Calculated properties

magnesium lead phosphide (MgPbP2) in I-42d, +2.4% uniaxial strain along [001] / GLLB-SC / electron effective mass m* 0.12 mₑ
lead tin zinc selenide (Pb2SnZn2Se5) in I4mm / N12 (remark: doubtful: the gap is so narrow that the bands may be crossed or inverted) / computed bandgap 0.1 eV
nickel tin antimonide (Ni4SnSb) in P4mm / HSE06 hybrid DFT / ΔH_f -0.2 eV per atom
InScN2 in P-3m1 / r2SCAN meta-GGA / electron effective mass m* 0.19 mₑ